Calculated properties

Calculations on an arsenic atom occupying an oxygen lattice site (AsO) in B-Ta2O5 (occupying 8f with 2 Ta neighbours at an average 1.92 Å) with r²SCAN yield a Bader charge of the As atom (defect charge +7) of 2.92 e.
With r2SCAN+rVV10, we obtain for a neutral As atom on Sb's site in clean InSb(110) (1.80 nm² cell) a Bader charge of the As atom (in the top atomic layer) of -0.69 e, a Bader charge of the As atom (in the second atomic layer) of -0.81 e, a Bader charge of the As atom (in the third atomic layer) of -0.81 e, a Bader charge of the As atom (in the fourth atomic layer) of -0.80 e and a Bader charge of the As atom (in the sixth atomic layer) of -0.81 e.